First-principles data

compound & system & theory & remark & lower-bound log10 uptake selectivity (rate on Cl-terminated Si over rate on SiO2) at 150 °C & lower-bound log10 uptake selectivity (rate on Cl-terminated Si over rate on SiO2) at 250 °C & lower-bound log10 uptake selectivity (rate on Cl-terminated Si over rate on SiO2) at 350 °C & high end of the range of log10(rate of uptake on Si with Cl termination / rate on SiO2) at 150 °C & high end of the range of log10(rate of uptake on Si with Cl termination / rate on SiO2) at 250 °C & high end of the range of log10(rate of uptake on Si with Cl termination / rate on SiO2) at 350 °C \\
\hline
Cl/Si(100)-(2×1) (1 Cl per dimer atom) vs a-SiO2 (OH density 4.1 nm⁻²) & initial uptake of HfCl4 with no inhibitor, precursor pressure at the surface 10 Pa & transition-state theory on rev-vdW-DF2//r2SCAN+rVV10 (no better than guessing on published processes) & this method missed its lab check on sticking probabilities; first steps on ideal surfaces, not a film's selectivity; one patch of a glass that a learned potential made; the limits are for a further step that takes 1 s or no time; the slab has a lower form; this approach missed its lab check on selectivity; uptake on Cl-terminated Si is rough & -39.0 & -34.3 & -30.7 & -29.3 & -24.3 & -20.5 \\